DFT results

monoclinic ZrO2 in P21/c, C on O's site next to La on Zr's site, charge -1, on the O site with 4 Zr at 2.15 to 2.27 Å | r²SCAN (remark: such values missed their lab check) | O 1s binding energy shift from the defect-free crystal in the initial-state approximation, for one atom 2.4 Å from the defect centre (lower value of 2 site types at this distance) -0.45 eV | initial-state O 1s core-level binding energy shift relative to the pristine crystal for an atom 2.4 Å from the defect center (higher value of 2 inequivalent site types at that distance) -0.25 eV | initial-state shift in O 1s core-electron binding energy (ΔCEBE) from its perfect-crystal value, for a single atom 2.7 Å from the defect center 1.20 eV | initial-state shift in O 1s core-electron binding energy (ΔCEBE) from its perfect-crystal value, for a single atom 2.9 Å from the defect center -0.42 eV | initial-state shift in O 1s core-electron binding energy (ΔCEBE) from its perfect-crystal value, for a single atom 3.0 Å from the defect center -0.44 eV | initial-state shift in O 1s core-electron binding energy (ΔCEBE) from its perfect-crystal value, for a single atom 3.1 Å from the defect center -0.25 eV